Computed values

- intermetallic Fe5Pt2Ni4Ag (space group No. 25), +1.5% shear strain between [010] and [001]: GGA-PBEsol mean distance to the nearest neighbour 2.536 Å, shortest distance from Ni to its first shell of neighbours 2.521 Å, longest distance from Ni to its first shell of neighbours 2.625 Å
- intermetallic Fe7Ni (space group No. 123), +4.5% shear strain between [110] and [001]: GGA-PBE mean distance to the nearest neighbour 2.408 Å, shortest distance from Fe to its first shell of neighbours 2.403 Å, longest distance from Fe to its first shell of neighbours 2.524 Å
- ZnGeN2 (space group R3m), +0.75% shear strain between [11-20] and [1-100]: GGA-PBE mean distance to the nearest neighbour 1.891 Å, shortest distance from Zn to its first shell of neighbours 1.984 Å, longest distance from Zn to its first shell of neighbours 2.120 Å
- barium scandium tantalum oxide (Ba2ScTaO6) (space group No. 123), on the lattice of Ba2GaTaO6: GGA-PBE mean distance to the nearest neighbour 2.156 Å, mean distance from the Sc site to its 6 nearest neighbours 2.084 Å
- wurtzite BeO (space group P63mc), +1% biaxial strain in the (0001) plane, other dimensions held: GGA-PBEsol mean distance to the nearest neighbour 1.658 Å, shortest distance from Be to its first shell of neighbours 1.658 Å, longest distance from Be to its first shell of neighbours 1.659 Å
- intermetallic Ti3W9Al4 (space group No. 5), +1.6% biaxial strain in the (001) plane, other dimensions held: GGA-PBE mean distance to the nearest neighbour 2.585 Å, shortest distance from Ti to its first shell of neighbours 2.465 Å, longest distance from Ti to its first shell of neighbours 3.208 Å
- CaGaGeH (space group P3m1), +1% biaxial strain in the (0001) plane: GGA-PBE (remark: doubtful) mean distance to the nearest neighbour 2.113 Å
- CdSe, sheet: GGA-PBE mean distance to the nearest neighbour 2.571 Å, height between the outermost atoms 0.298 Å, lattice constant a 4.424 Å, mean distance from the Cd site to its 3 nearest neighbours 2.571 Å
- Hf6AlSiC4 (space group No. 187), on the lattice of Ti6AlSiC4: GGA-PBE mean distance to the nearest neighbour 2.245 Å, mean distance from the Hf site to its first shell of neighbours 2.180 Å
- InB4Ge (space group No. 47), on the lattice of CdB4Ge: GGA-PBE mean distance to the nearest neighbour 2.074 Å, mean distance from the In site to its 12 nearest neighbours 2.662 Å
- NaBaTiBiO6 (space group No. 216), on the lattice of NaBaZrBiO6: r²SCAN mean distance to the nearest neighbour 2.214 Å, mean distance from the Ti site to its 6 nearest neighbours 2.015 Å
- zinc indium aluminum oxide (Zn3InAlO6) (space group No. 160), +2% biaxial strain in the (0001) plane, other dimensions held: GGA-PBE mean distance to the nearest neighbour 1.995 Å, shortest distance from O to its first shell of neighbours 1.895 Å, longest distance from O to its first shell of neighbours 2.235 Å